Calculated properties

Formula	System	Method	Remark	E_a (from the adsorbed state) [eV]	Energy of the activated complex with the isolated reactants taken as zero [eV]	Reverse barrier from an intermediate [eV]
α-cristobalite SiO2(101) with 4.9 single silanols per nm²	reaction O-AlMe(OiPr)* + H2O2 → O-Al(OMe)(OiPr)* + H2O (oxidant's insertion; following O-H* + AlMe2(OiPr) → O-AlMe(OiPr)* + CH4; the grafted Al is bonded to one O and one OH of the surface), 1.63 nm² cell	rev-vdW-DF2//r2SCAN+rVV10	not checked against measurements	1.22	0.41	4.53